DFT results

Formula & Symmetry & Functional & Remark & Energy of the lowest plasmon for the best-conducting or the mean polarisation [eV] \\
\hline
monoclinic Y2Bi2O & C2/m & r2SCAN, for the best-conducting or the mean polarisation & above a zero of ε1 at 0.95 eV that is too damped to count & 13.97 \\
orthorhombic ThAl & Cmcm & r2SCAN, for the best-conducting or the mean polarisation & above a zero of ε1 at 1.42 eV that is too damped to count & 13.55 \\